First-principles data

Formula; Space group; System; Functional; Electron work function [eV]
orthorhombic titanium platinum silicide (TiPtSi2); #31; (010) face, 11.1 Å thick film; r2SCAN+SOC; 4.0